Computed values

Task: estimate the HSE06 hybrid DFT result for Rb₃NbF₆ (space group P-1).
Answer: computed band gap E_g 2.4 eV

Q: What does HSE06 hybrid DFT give for Sc₅SbSe₅ (space group C2/m)?
A: The computed band gap E_g is 0.0 eV.

Q: What does HSE06 hybrid DFT give for LaWO₄F (space group C2/m)?
A: The computed band gap E_g is 6.0 eV.

Task: estimate the r2SCAN meta-GGA result for ZrNiPtIn (space group F-43m).
Answer: computed band gap E_g 0.0 eV